Calculated properties

Q: What does r2SCAN+rVV10 give for a surface Al atom (bonded to 3 O, and to N of the adsorbate; 0.3 Å above the adsorbate-free surface's top heavy atom) beside intact adsorbed NH3 on clean (0001) face of Al$_{2}$O$_{3}$ in the alpha phase (coverage 0.73 per nm²)?
A: The bond length Al-O is 1.72 Å and the bond length Al-N (to the adsorbate) is 1.97 Å.